Compound  Case  Method  Remark  Result
Pt(111)/Pca2_1-Hf0.5Zr0.5O2(111)/Pt(111) junction in short circuit  6 cation planes thick, ordered alloy, fcc Pt strained to fit the film, abrupt single-domain model, polarization counted from cubic fluorite, with La in place of all the outermost cations and 1/2 O removed for each outermost cation at its top interface, at the top electrode  LDA on r2SCAN+rVV10 geometries  the same calculation in r2SCAN+rVV10 missed its lab check; an electrode reconstructed; includes any change in the interface's bonding  Φn(P away from electrode) − Φn(P toward electrode) 0.36 eV
(0001)-oriented wurtzite AlN between short-circuited titanium-terminated TiN(111) electrodes  8 cation planes thick, rock-salt TiN strained to fit the film, abrupt single-domain model, with 1/3 N removed for each outermost cation at its top interface, at the top electrode  TASK on r2SCAN+rVV10 geometries  the same calculation in r2SCAN+rVV10 missed its lab check; sensitive to spin; includes any change in the interface's bonding  Φn(P away from electrode) − Φn(P toward electrode) -0.79 eV
ferroelectric Pca2_1 Hf0.5Zr0.5O2(111) film sandwiched between Ru(0001) electrodes under short-circuit conditions  6 cation planes thick, ordered alloy, hcp Ru strained to fit the film, abrupt single-domain model, polarization counted from cubic fluorite, with Nb in place of the metal of the electrode's first plane at its top interface, at the bottom electrode  PBEsol on r2SCAN+rVV10 geometries  the same calculation in r2SCAN+rVV10 missed its lab check; includes any change in the interface's bonding  Φn(P away from electrode) − Φn(P toward electrode) -0.22 eV
shorted capacitor of tetragonal (P4mm) BaTiO3 (001) between Ru(0001) electrodes  11 cation planes thick, ending in TiO2, hcp Ru strained to fit the film, abrupt single-domain model  PBEsol with a finer k-mesh on r2SCAN+rVV10 geometries  the same calculation in r2SCAN+rVV10 missed its lab check; carriers spilled into the film in r2SCAN+rVV10, so barriers and fields reflect a pinned band edge, not the interface; includes any change in the interface's bonding  Φn(P away from electrode) − Φn(P toward electrode) 0.27 eV
a shorted capacitor of wurtzite ZnO (0001) between RhAl(110) electrodes  8 cation planes thick, CsCl-type RhAl strained to fit the film, abrupt single-domain model  LDA on r2SCAN+rVV10 geometries  the same calculation in r2SCAN+rVV10 missed its lab check; the electrode is strained by up to 6.0%; carriers spilled into the film in r2SCAN+rVV10, so barriers and fields reflect a pinned band edge, not the interface; includes any change in the interface's bonding  Φn(P away from electrode) − Φn(P toward electrode) -1.00 eV
a shorted capacitor of polar (Pca21) Hf0.5Zr0.5O2 (001) between N-ended TiN(111) electrodes  8 cation planes thick, ordered alloy, rock-salt TiN strained to fit the film, abrupt single-domain model, polarization counted from cubic fluorite  LDA on r2SCAN+rVV10 geometries  the same calculation in r2SCAN+rVV10 missed its lab check; an electrode reconstructed; includes any change in the interface's bonding  Φn(P away from electrode) − Φn(P toward electrode) -1.44 eV
short-circuited TaC(111)/ZrO2(001)/TaC(111) capacitor with a polar Pca2_1 film and Ta-terminated electrodes  monodomain film of 8 cation layers, rocksalt TaC electrodes strained to the film lattice, sharp interfaces, P relative to cubic fluorite  PBEsol on r2SCAN+rVV10 geometries  the same calculation in r2SCAN+rVV10 missed its lab check; includes any change in the interface's bonding  Φn(P away from electrode) − Φn(P toward electrode) -0.73 eV
a shorted capacitor of polar (Pca21) HfO2 (111) between Co(0001) electrodes  6 cation planes thick, hcp Co strained to fit the film, abrupt single-domain model, polarization counted from cubic fluorite  RPBE on r2SCAN+rVV10 geometries  the same calculation in r2SCAN+rVV10 missed its lab check; an electrode reconstructed; includes any change in the interface's bonding  Φn(P away from electrode) − Φn(P toward electrode) -0.11 eV
short-circuited RuAl/KNbO3/RuAl (001) heterostructure with Ru-terminated RuAl and with KNbO3 in the tetragonal P4mm phase  16 cation planes thick, ending in NbO2 below and KO above, CsCl-type RuAl strained to fit the film, abrupt single-domain model, at the bottom electrode  spin-polarized r2SCAN+rVV10 on geometries relaxed without spin  the same calculation in r2SCAN+rVV10 missed its lab check; the electrode is strained by up to 5.8%; sensitive to the k-mesh; carriers spilled into the film in r2SCAN+rVV10, so barriers and fields reflect a pinned band edge, not the interface; includes any change in the interface's bonding  Φn(P away from electrode) − Φn(P toward electrode) 0.81 eV
wurtzite Al0.86Sc0.14N(0001) film sandwiched between two Ni(111) electrodes under short-circuit boundary conditions  single-domain film of 8 cation layers, minority cations ordered in zigzag chains, sharp interfaces, fcc Ni electrodes strained to the film lattice  LDA on r2SCAN+rVV10 geometries  the same calculation in r2SCAN+rVV10 missed its lab check; includes any change in the interface's bonding  Φn(P away from electrode) − Φn(P toward electrode) -0.23 eV
(0001)-oriented wurtzite-type AlN between Ru(0001) electrodes at zero bias  8 cation planes thick, hcp Ru strained to fit the film, abrupt single-domain model, with 1/3 N added for each outermost cation at its top interface, at the bottom electrode  PBEsol with a finer k-mesh on r2SCAN+rVV10 geometries  the same calculation in r2SCAN+rVV10 missed its lab check; includes any change in the interface's bonding  Φn(P away from electrode) − Φn(P toward electrode) -0.08 eV
NbN(110)/Pca2_1-Hf0.5Zr0.5O2(001)/NbN(110) heterostructure under short-circuit boundary conditions  8 cation layers, ordered alloy, rock-salt NbN strained to match the film, abrupt interfaces, single domain, polarization referenced to cubic fluorite  r2SCAN+rVV10  this method missed its lab check; includes any change in the interface's bonding  Φn(P away from electrode) − Φn(P toward electrode) 1.55 eV; effective screening length λ 0.210 angstrom
(0001)-oriented wurtzite Al0.67Sc0.33N between short-circuited titanium-terminated TiN(111) electrodes  8 cation planes thick, ordered alloy with zigzag chains of the rarer cation, rock-salt TiN strained to fit the film, single domain, with 1/3 O added for each outermost cation at its top interface, at the bottom electrode  PBEsol on r2SCAN+rVV10 geometries  the same calculation in r2SCAN+rVV10 missed its lab check; the electrode is strained by up to 5.6%; an interface reacted; sensitive to spin; carriers spilled into the film in r2SCAN+rVV10, so barriers and fields reflect a pinned band edge, not the interface; includes any change in the interface's bonding  Φn(P away from electrode) − Φn(P toward electrode) -1.07 eV
wurtzite Al0.86Sc0.14N(0001) film sandwiched between two Ir(111) electrodes under short-circuit boundary conditions  single-domain film of 8 cation layers, minority cations ordered in zigzag chains, sharp interfaces, fcc Ir electrodes strained to the film lattice  PBEsol on r2SCAN+rVV10 geometries  the same calculation in r2SCAN+rVV10 missed its lab check; includes any change in the interface's bonding  Φn(P away from electrode) − Φn(P toward electrode) -0.30 eV
a shorted capacitor of polar (Pca21) HfO2 (001) between Ti-ended TiN(111) electrodes  8 cation planes thick, rock-salt TiN strained to fit the film, abrupt single-domain model, polarization counted from cubic fluorite, with 1 O added for each outermost cation at its top interface, at the bottom electrode  PBEsol on r2SCAN+rVV10 geometries  the same calculation in r2SCAN+rVV10 missed its lab check; includes any change in the interface's bonding  Φn(P away from electrode) − Φn(P toward electrode) -0.19 eV
ferroelectric Pca2_1 Hf0.5Zr0.5O2(001) film sandwiched between Mo(110) electrodes under short-circuit conditions  8 cation planes thick, ordered alloy, bcc Mo strained to fit the film, abrupt single-domain model, polarization counted from cubic fluorite, with Al in place of the metal of the electrode's first plane at its top interface, at the bottom electrode  r2SCAN+rVV10  this method missed its lab check; an electrode reconstructed; includes any change in the interface's bonding  Φn(P away from electrode) − Φn(P toward electrode) -0.03 eV; effective screening length λ -0.003 angstrom